Computed values

formula & system & method & remark & result \\
\hline
a-InGaZnO4 at a low density of 4.75 g/cm³ & Ga atom (bonded to 4 O; 4.00 Å from the defect) at an O vacancy holding one H (charge +1; as H on metal; the missing O was bonded to 3 In; nearest metals In at 2.0 Å, In at 2.2 Å, In at 2.3 Å, Ga at 3.2 Å and Zn at 3.6 Å) & r2SCAN meta-GGA & not checked against measurements; a learned potential made the glass; without the cell's charged background, about 0.2 eV higher per unit of positive charge; with the core hole its sign may differ & initial-state gallium 1s core-electron binding energy minus its mean value in the film without defects 0.20 eV; Ga 1s binding energy shift in the initial-state approximation, relative to the same atom without the defect 0.08 eV \\
amorphous Ga2O3 & Ga atom (with a share of the trapped electrons; neighbours O at 1.93, 1.93 and 1.94 Å; nearest metal Ga at 2.46 Å; 1.14 Å from the defect) at an O vacancy (charge 0; the missing O was bonded to 3 Ga; nearest metals Ga at 1.1 Å, Ga at 1.7 Å, Ga at 2.6 Å, Ga at 3.1 Å and Ga at 3.5 Å) & r2SCAN meta-GGA & not checked against measurements; a learned potential made the glass; with the core hole its sign may differ & initial-state gallium 1s core-electron binding energy minus its mean value in the film without defects 0.41 eV; Ga 1s binding energy shift in the initial-state approximation, relative to the same atom without the defect 0.43 eV \\
a-In–Ga–Zn–O with cation ratio In:Ga:Zn = 1:3:2 & Ga atom (neighbours O at 1.81, 1.84, 1.85 and 1.87 Å; nearest metal Zn at 2.99 Å), melt-quench model no. 4, without defects & r2SCAN meta-GGA & not checked against measurements; a learned potential made the glass & initial-state gallium 1s core-electron binding energy minus its mean value in the film without defects -0.57 eV \\
a-In–Ga–Zn–O with cation ratio In:Ga:Zn = 1:1:4 & Ga atom (neighbours O at 1.81, 1.81 and 1.84 Å; H at 1.73 Å; nearest metal Zn at 2.72 Å; 1.73 Å from the defect) at an O vacancy holding two H (charge 0; as two H on metals; the missing O was bonded to 1 Ga and 2 Zn; nearest metals Zn at 1.8 Å, Zn at 1.9 Å, Ga at 2.4 Å, Zn at 3.3 Å and Ga at 3.3 Å) & r2SCAN meta-GGA & not checked against measurements; a learned potential made the glass; with the core hole its sign may differ & initial-state gallium 1s core-electron binding energy minus its mean value in the film without defects 0.69 eV; Ga 1s binding energy shift in the initial-state approximation, relative to the same atom without the defect 0.61 eV \\
amorphous In-Ga mixed oxide with a molar In-to-Ga ratio of 1:5 & Ga atom (bonded to 4 O; 3.55 Å from the defect) at an O vacancy holding one H (charge +1; as H on metal; the missing O was bonded to 1 In and 3 Ga; nearest metals Ga at 2.0 Å, In at 2.3 Å, Ga at 2.4 Å, Ga at 2.9 Å and In at 3.6 Å) & r2SCAN meta-GGA & not checked against measurements; a learned potential made the glass; without the cell's charged background, about 0.2 eV higher per unit of positive charge; with the core hole its sign may differ & initial-state gallium 1s core-electron binding energy minus its mean value in the film without defects -0.11 eV; Ga 1s binding energy shift in the initial-state approximation, relative to the same atom without the defect -0.16 eV \\
amorphous Ga-Zn oxide (Ga:Zn = 5:1) & Ga atom (bonded to 4 O; 3.54 Å from the defect) at an O vacancy (charge +2; the missing O was bonded to 3 Ga; nearest metals Ga at 2.3 Å, Ga at 2.3 Å, Ga at 2.6 Å, Ga at 2.8 Å and Ga at 3.5 Å) & r2SCAN meta-GGA & not checked against measurements; a learned potential made the glass; without the cell's charged background, about 0.2 eV higher per unit of positive charge; with the core hole its sign may differ & initial-state gallium 1s core-electron binding energy minus its mean value in the film without defects -0.66 eV; Ga 1s binding energy shift in the initial-state approximation, relative to the same atom without the defect -0.05 eV \\
a-In–Ga–Zn–O with cation ratio In:Ga:Zn = 1:4:1 & Ga atom (bonded to 4 O; 2.83 Å from the defect) at interstitial H (charge +1; as a hydroxyl; nearest metals Ga at 2.5 Å, Ga at 2.5 Å, Ga at 2.7 Å, Ga at 2.7 Å and Ga at 2.8 Å) & r2SCAN meta-GGA & not checked against measurements; a learned potential made the glass; without the cell's charged background, about 0.2 eV higher per unit of positive charge; with the core hole its sign may differ & initial-state gallium 1s core-electron binding energy minus its mean value in the film without defects 0.33 eV; Ga 1s binding energy shift in the initial-state approximation, relative to the same atom without the defect 0.13 eV \\
amorphous In-Ga mixed oxide with a molar In-to-Ga ratio of 1:1 & Ga atom (neighbours O at 1.85, 1.89, 1.89 and 2.02 Å; H at 1.76 Å; nearest metal In at 2.91 Å; 1.76 Å from the defect) at interstitial H (charge -1; as H on metal; nearest metals Ga at 1.8 Å, In at 2.0 Å, In at 2.7 Å, In at 3.1 Å and In at 3.4 Å) & r2SCAN meta-GGA & not checked against measurements; a learned potential made the glass; usually not the lowest form at this charge; includes a lasting rearrangement of the glass; without the cell's charged background, about 0.2 eV higher per unit of positive charge; with the core hole its sign may differ & initial-state gallium 1s core-electron binding energy minus its mean value in the film without defects -0.16 eV; Ga 1s binding energy shift in the initial-state approximation, relative to the same atom without the defect 0.12 eV \\